At the ωB97M-V//ωB97X-D3(BJ) level, gaseous TeH(OtBu) (name: (tert-butoxo)hydridotellurium) shows a Te 5p share of the orbital emptied by vertical ionization of 89 %, a O 2p share of the orbital emptied by vertical ionization of 6 % and a root-mean-square radius of the orbital emptied by vertical ionization of 1.7 Å.